{"compound": "rhombohedral IGZO", "space_group": "R3m", "system": "substitutional Pb impurity at the Zn site", "method": "HSE", "remark": "a charge may not be stable", "emission width at 300 K (hole capture at charge +1) [eV]": 0.65}